{"formula": "B2PN", "sg": "I-42d", "xc": "r²SCAN", "calculated band gap [eV]": 2.7}
{"formula": "CoCu", "sg": "P3m1", "case": "at 2 GPa", "xc": "GGA-PBEsol", "calculated band gap [eV]": 0.0}
{"formula": "Ni₂U", "sg": "Cmcm", "xc": "HSE", "calculated band gap [eV]": 0.0, "measured": "Ni2U (hexagonal Laves, P63/mmc): band gap = 0 eV (a metal, no gap)"}
{"formula": "BeSe₄Zn₃", "sg": "P4̄3m", "case": "+1.5% uniaxial strain along [001]", "xc": "HSE", "calculated band gap [eV]": 2.9}